* Au3Mg4Pb in #166: mBEEF near-Fermi-level density of states (DOS, window half-width ≈ 0.2 eV) 0.304 states/eV per atom